DFT results

According to PET-OMat-S (machine-learned potential), Nb3Rh in Pm-3n has a frequency of the lowest Γ-point optical mode (negative values denote imaginary frequencies) of 117.3 cm^-1. According to DFT (r2SCAN), Ga4Se3S5 in #1 ((001) plane strained biaxially by +2.4%) has a frequency of the lowest Γ-point optical mode (negative values denote imaginary frequencies) of 51.70 cm^-1, a mean electronic dielectric constant ε_∞ of 6.174 and a static refractive index n(0) averaged over directions of 2.485. At the hybrid DFT (HSE06) level, SnCdS2 in #156 shows a frequency of the lowest Γ-point optical mode (negative values denote imaginary frequencies) of 44.23 cm^-1. According to hybrid DFT (HSE06), ZrNb3C4 in #221 has a frequency of the lowest Γ-point optical mode (negative values denote imaginary frequencies) of 216.2 cm^-1. At the DFT (r2SCAN) level, HfNF in R-3m shows a frequency of the lowest Γ-point optical mode (negative values denote imaginary frequencies) of 117.0 cm^-1. At the DFT-LDA level, rhombohedral tungsten disulfide (sheared by +2.4% between the [11-20] and [1-100] axes) shows a frequency of the lowest Γ-point optical mode (negative values denote imaginary frequencies) of 298.3 cm^-1. Experimentally, unstrained MgSiO3 (enstatite, Pbca) has a thermal conductivity of 4.47 W/(m K) (293 K). According to DFT (PBEsol), magnesium metasilicate (MgSiO3) in #12 ((001) plane strained biaxially by +1.6%) has a frequency of the lowest Γ-point optical mode (negative values denote imaginary frequencies) of 144.2 cm^-1, a κ_l,avg (300 K) of 20.56 W/mK and a mean κ_lat of the monoisotopic crystal at T = 300 K of 20.88 W/mK. According to PET-OMAD-S (machine-learned potential), LaMo2Si2C in #123 (+2.4% [110] uniaxial strain) has a frequency of the lowest Γ-point optical mode (negative values denote imaginary frequencies) of 103.3 cm^-1.